MACE-MPA-0 (machine-learned potential) gives Cd2ZnTe3 (I-4m2, no. 119) ((001) in-plane biaxial strain of -3%, no out-of-plane cell relaxation) a total energy per atom referenced to zero strain of 16.39 meV per atom and a mean biaxial stress (tension positive) of -2.745 GPa. PET-OMat-S (machine-learned potential) gives VCo2NiSi2 (P2_1/m, no. 11) (+1% uniaxial deformation along [001], cell otherwise fixed) a total energy per atom referenced to zero strain of 1.209 meV per atom and a uniaxial stress (tension positive) of 3.336 GPa. SCAN gives MgZnO2 (P-4m2, no. 115) (+2% (001) biaxial strain) a total energy per atom referenced to zero strain of 2.740 meV per atom and a mean biaxial stress (tension positive) of 1.899 GPa. GGA-PBE gives In2AlGaO6 (R3, no. 146) (+1.2% (0001) biaxial strain) a total energy per atom referenced to zero strain of 3.534 meV per atom and a mean biaxial stress (tension positive) of 4.395 GPa. PET-OMat-S (machine-learned potential) predicts that Ti5CN4 (R-3m, no. 166) (-1% (11-20) biaxial strain) has a total energy per atom referenced to zero strain of 3.336 meV per atom and a mean biaxial stress (tension positive) of -5.540 GPa. SevenNet-0 (machine-learned potential) gives InAlP2 (P-4m2) (-0.5% uniaxial strain along [001]) a total energy per atom referenced to zero strain of 0.118 meV per atom and a uniaxial stress (tension positive) of -0.322 GPa. SevenNet-0 (machine-learned potential) gives Al4ZrC4 (P-3m1, no. 164) (uniaxial strain ∥ [1-100]: -1%) a total energy per atom referenced to zero strain of 0.911 meV per atom and a uniaxial stress (tension positive) of -2.446 GPa. PET-OMat-S (machine-learned potential) predicts that TaW (Cmmm, no. 65) ((001) in-plane biaxial strain of +2.4%, no out-of-plane cell relaxation) has a total energy per atom referenced to zero strain of 29.41 meV per atom and a mean biaxial stress (tension positive) of 10.96 GPa. PW91 gives HgZnSe2 (P3m1, no. 156) (uniaxial strain ∥ [1-100]: -1.2%) a total energy per atom referenced to zero strain of 0.391 meV per atom and a uniaxial stress (tension positive) of -0.402 GPa. GGA-PBEsol predicts that PbCdSeTe (R3m, no. 160) (uniaxial strain ∥ [11-20]: +3%) has a total energy per atom referenced to zero strain of 3.795 meV per atom and a uniaxial stress (tension positive) of 1.487 GPa. GFN1-xTB (tight binding) gives Ga4NP3 (P-4m2, no. 115) (+4.5% [100]/[001] shear strain) a total energy per atom referenced to zero strain of 6.026 meV per atom and a shear stress τ of 2.151 GPa. GGA-PBE predicts that Ba2BiTaO6 (R-3) (+0.8% biaxial strain in the (10-10) plane) (remark: doubtful: the cells may differ in a second way, such as a distortion that only some of them made, so their differences needn't come from the stated change) has a total energy per atom referenced to zero strain of 0.146 meV per atom and a mean biaxial stress (tension positive) of 0.772 GPa. MEAM (force field) gives Co4Cu3 (P3m1, no. 156) (+4.5% [1-100]/[11-20] shear strain) a total energy per atom referenced to zero strain of 5.579 meV per atom and a shear stress τ of 3.478 GPa. MACE-MPA-0 (machine-learned potential) predicts that ScMo2Cr (P2/m, no. 10) (-1% (100) biaxial strain) has a total energy per atom referenced to zero strain of 2.349 meV per atom and a mean biaxial stress (tension positive) of -2.408 GPa. MACE-MPA-0 (machine-learned potential) predicts that CoNi3GeSi3 (Pm) (+2.25% shear strain between [100] and [010]) has a total energy per atom referenced to zero strain of 2.383 meV per atom and a shear stress τ of 2.750 GPa. MACE-MPA-0 (machine-learned potential) predicts that LiInS2 (Pna21) (+1.5% shear strain between [100] and [010]) has a total energy per atom referenced to zero strain of 0.314 meV per atom and a shear stress τ of 0.285 GPa. SevenNet-0 (machine-learned potential) predicts that Zr4Cu4HgGe (Cmmm, no. 65) (-1% (010) biaxial strain) has a total energy per atom referenced to zero strain of 1.661 meV per atom and a mean biaxial stress (tension positive) of -1.555 GPa. GGA-PBEsol gives Sr2ZrTiO6 (I4/m, no. 87) (uniaxial strain ∥ [110]: -1.5%) a total energy per atom referenced to zero strain of 2.567 meV per atom and a uniaxial stress (tension positive) of -4.101 GPa. rigid-ion Morse (force field) predicts that Ba2ZrTiO6 (P4/mmm) (+2% biaxial strain in the (100) plane) has a total energy per atom referenced to zero strain of 11.31 meV per atom and a mean biaxial stress (tension positive) of 6.372 GPa. r2SCAN meta-GGA gives 14H-SiC (P3m1, no. 156) (+1.6% uniaxial deformation along [1-100], cell otherwise fixed) a total energy per atom referenced to zero strain of 4.164 meV per atom and a uniaxial stress (tension positive) of 8.103 GPa. SevenNet-0+D3(BJ) (machine-learned potential) gives In5BN4P2 (P3m1) (-2% biaxial strain in the (0001) plane) a total energy per atom referenced to zero strain of 5.524 meV per atom and a mean biaxial stress (tension positive) of -2.678 GPa. PET-OMat-S (machine-learned potential) predicts that Ba3SnTi2O9 (P4/mmm) (+1.6% uniaxial strain along [001]) has a total energy per atom referenced to zero strain of 2.229 meV per atom and a uniaxial stress (tension positive) of 3.217 GPa. PET-OMAD-S (machine-learned potential) predicts that NbMoRu2 (P4/mmm, no. 123) (+1.5% (100) biaxial strain) has a total energy per atom referenced to zero strain of 7.586 meV per atom and a mean biaxial stress (tension positive) of 5.297 GPa. PET-MAD-S 1.6 (machine-learned potential) gives TaWMoN3 (R3, no. 146) ((0001) in-plane biaxial strain of +4.5%, no out-of-plane cell relaxation) a total energy per atom referenced to zero strain of 82.90 meV per atom and a mean biaxial stress (tension positive) of 27.09 GPa. rev-vdW-DF2 predicts that In2TeSe (Cm, no. 8) (+1.12% [001]/[010] shear strain) has a total energy per atom referenced to zero strain of 0.242 meV per atom and a shear stress τ of 0.211 GPa. PET-OMAD-S (machine-learned potential) predicts that CaLaSn6 (P4/mmm, no. 123) (-1% (110) biaxial strain) has a total energy per atom referenced to zero strain of 1.514 meV per atom and a mean biaxial stress (tension positive) of -0.927 GPa. GGA-PBE predicts that vacancy-ordered double perovskite Cs2TeCl6 (Fm-3m, no. 225) (uniaxial strain ∥ [110]: -0.8%) has a total energy per atom referenced to zero strain of 0.304 meV per atom and a uniaxial stress (tension positive) of -0.102 GPa. PET-OMAD-S (machine-learned potential) predicts that GaAlAsBi (Pmm2, no. 25) (uniaxial strain ∥ [001]: +1%) has a total energy per atom referenced to zero strain of 0.346 meV per atom and a uniaxial stress (tension positive) of 0.412 GPa. GGA-PBE predicts that Ta2O5 (Cmmm, no. 65) (+2% (100) biaxial strain) has a total energy per atom referenced to zero strain of 15.53 meV per atom and a mean biaxial stress (tension positive) of 8.733 GPa. RPBE gives CdZnS2 (P-4m2) (-1% biaxial strain in the (110) plane) a total energy per atom referenced to zero strain of 0.880 meV per atom and a mean biaxial stress (tension positive) of -0.560 GPa. Stillinger-Weber (force field) gives 15R-ZnS (-1% (0001) biaxial strain) a total energy per atom referenced to zero strain of 1.419 meV per atom and a mean biaxial stress (tension positive) of -1.229 GPa. SevenNet-0 (machine-learned potential) gives wurtzite GaN (+3.6% (0001) biaxial strain) a total energy per atom referenced to zero strain of 33.45 meV per atom and a mean biaxial stress (tension positive) of 11.96 GPa.